Simulation summary

Crystal	Space group	System	Method	d_min(Ar-Ta) [angstrom]	d_min(Ar-N) [angstrom]	Ar–vacancy distance (vacancy on the nearest ideal N site) [angstrom]	Separation between the argon atom and the closest vacant tantalum lattice site [angstrom]
Ta2N	No. 162	Ar bound to the N vacancy, most stable inequivalent N site, Ar with 4 Ta + 2 N neighbours, host Ta atoms displaced from their lattice positions	DFT-r2SCAN	2.33	2.80	0.98	1.6